{"compound": "CsKIn2I4", "space_group": "P2/m, monoclinic", "system": "point defect V_In (q = 0) (site 2 of 2), 32-atom cell", "method": "DD-RSH-CAM", "remark": "doubtful: the run may have ended in a false, metastable or unconverged electronic or spin state", "calculated E_LUMO − E_HOMO [eV]": 0.000}
{"compound": "Pb2CdO2I2", "space_group": "C2/m, monoclinic", "system": "isolated sheet, 2 layers", "method": "rVV10", "cleavage energy Ecl [J m-2]": 0.4}
{"compound": "AgAl6", "space_group": "R-3m, rhombohedral", "method": "DFT-HSE06", "DOS near EF (about ±0.2 eV) [states/eV per atom]": 0.304}
{"compound": "Y5Ag", "space_group": "P4/mmm, tetragonal", "method": "r²SCAN+SOC", "atomic volume [A^3/atom]": 30}
{"compound": "Na2LiAu3", "space_group": "P6_3/mmc, hexagonal", "system": "point defect K_Na, 1 in 12", "method": "DFT-PBEsol", "DOS near EF (about ±0.4 eV) [states/eV per atom]": 0.252}
{"compound": "Mg5Au3", "space_group": "I4/mcm, tetragonal", "method": "DFT-PBEsol", "lowest ω_opt(Γ) (< 0 if imaginary) [cm^-1]": 38.43}
{"compound": "IrO2 (iridium dioxide)", "space_group": "Pa-3, cubic", "system": "point defect As_Ir, 1 in 16", "method": "DFT-r2SCAN", "DOS near EF (about ±0.4 eV) [states/eV per atom]": 0.547}
{"compound": "Ta2W", "space_group": "Cmcm, orthorhombic", "method": "DFT-PBEsol", "E_form [eV atom⁻¹]": -0.1}
{"compound": "Ca5Au2 (001)", "space_group": "C2/c, monoclinic", "system": "7.6 Å film", "method": "PET-MAD-S 1.6 (machine-learned potential)", "E_surf [J m-2]": 0.7}
{"compound": "Y3NiZn2Al3 (10-10)", "space_group": "P-62m, hexagonal", "system": "6.0 Å film", "method": "DFT-r2SCAN", "E_vac − EF [eV]": 2.9}
{"compound": "KZn4P3", "space_group": "R-3m", "system": "Ga substituting for Zn (4-fold site), 1 in 16", "method": "DFT-PBEsol", "energy of substitution [eV]": 0.4}
{"compound": "MgMn2Rh3", "space_group": "P4/mmm", "method": "DFT-HSE06", "DOS near EF (about ±0.4 eV) [states/eV per atom]": 0.578, "spin polarisation near the Fermi level [%]": 34.75, "maximum local spin moment [μ_B]": 4.212}